Computed values

1. trigonal Al2ScGa3N6 in P31m, (10-10) facet, t_film = 9.8 Å: PBE electron affinity χ 3.75 eV